Computed values

Formula, Theory, Specific interfacial energy [J/m^2]
"Sc5Si3–Si(110) interface, with In segregation", DFT-r2SCAN, 0.76
TiAl3–AlGaAs2(001) interface, DFT-r2SCAN, 0.92